Ti on Hf's site in a stack of amorphous HfO2 between TiN(001) electrodes, 2.1 Å from the electrode's outer plane at interface 1, at a site bonded to 1 N + 5 O, 8.6×10¹³ per cm²; HSE06 (remark: one site in one model; its own relaxation would lower it; far spins add noise; a hybrid's energy for a metal is a doubtful reference; not checked against measurements); formation energy at the electrode's Fermi level (against hcp Ti and hcp Hf): 0.72 eV
Ti replacing Zr in the TiN(001)/m-ZrO2(010)/TiN(001) MIM stack, 2.0 Å from the outermost atomic plane of the electrode at interface 1, coordinated by 1 N and 6 O, 9.2×10¹³ cm⁻²; LAK (remark: one site in one model; not checked against measurements); formation energy at the electrode's Fermi level (against hcp Ti and hcp Zr): 1.39 eV